Calculated properties

Task: estimate the r2SCAN+D3(BJ) result for VW3Se7Te (P3m1) (remark: without LO-TO splitting).
Answer: highest phonon wavenumber at q = 0 (without LO–TO splitting) 359 cm-1

Q: What does r2SCAN give for MgCdHg4Te6 (P3m1) (remark: without LO-TO splitting)?
A: The highest phonon wavenumber at q = 0 (without LO–TO splitting) is 254 cm-1.

Task: estimate the PET-MAD-S 1.6 (machine-learned potential) result for PbWO3 (Pm-3m) (remark: without LO-TO splitting).
Answer: highest phonon wavenumber at q = 0 (without LO–TO splitting) 563 cm-1

Task: estimate the MACE-MPA-0 (machine-learned potential) result for ZrTa2SiC2 (P63mc) (remark: without LO-TO splitting).
Answer: highest phonon wavenumber at q = 0 (without LO–TO splitting) 588 cm-1

Q: What does PET-OMat-S (machine-learned potential) give for MoGe2C3 (P3m1) (remark: without LO-TO splitting)?
A: The highest phonon wavenumber at q = 0 (without LO–TO splitting) is 669 cm-1.

Q: What does PBEsol+SOC give for HfIr (P4/mmm) (in the unit cell of NbIr) (remark: without LO-TO splitting)?
A: The highest phonon wavenumber at q = 0 (without LO–TO splitting) is 169 cm-1.

Q: What does PET-MAD-S 1.6 (machine-learned potential) give for Rb2PdF5 (P4/mmm) (at 2.5 GPa) (remark: without LO-TO splitting)?
A: The highest phonon wavenumber at q = 0 (without LO–TO splitting) is 552 cm-1.

Task: estimate the SevenNet-l3i5 (machine-learned potential) result for Y3Co2Ga (P4/mmm) (on the lattice of Sc3Co2Ga) (remark: without LO-TO splitting).
Answer: highest phonon wavenumber at q = 0 (without LO–TO splitting) 216 cm-1

Q: What does PBEsol give for Ti4PtAg (P4/mmm) (remark: without LO-TO splitting)?
A: The highest phonon wavenumber at q = 0 (without LO–TO splitting) is 318 cm-1.

Task: estimate the BEEF-vdW result for TiTaCSe2 (P3m1) (remark: without LO-TO splitting).
Answer: highest phonon wavenumber at q = 0 (without LO–TO splitting) 550 cm-1

Task: estimate the r2SCAN result for Ag2BaSrSb2 (P-4m2) (remark: without LO-TO splitting).
Answer: highest phonon wavenumber at q = 0 (without LO–TO splitting) 155 cm-1

Q: What does HSEsol give for Al3As2Sb (I-4m2) (remark: without LO-TO splitting)?
A: The highest phonon wavenumber at q = 0 (without LO–TO splitting) is 382 cm-1.

Task: estimate the HSE06 result for YAsV2O8 (I-4m2) (remark: without LO-TO splitting).
Answer: highest phonon wavenumber at q = 0 (without LO–TO splitting) 954 cm-1

Task: estimate the HSE06 result for Zr2NiGe (P21/m) (remark: without LO-TO splitting).
Answer: highest phonon wavenumber at q = 0 (without LO–TO splitting) 244 cm-1

Q: What does SevenNet-0+D3(BJ) (machine-learned potential) give for Mg4HgZnO6 (C2/m) (remark: without LO-TO splitting)?
A: The highest phonon wavenumber at q = 0 (without LO–TO splitting) is 593 cm-1.

Task: estimate the LDA result for TiTaNb2 (Fm-3m) (in the unit cell of TiTaMo2) (remark: without LO-TO splitting).
Answer: highest phonon wavenumber at q = 0 (without LO–TO splitting) 250 cm-1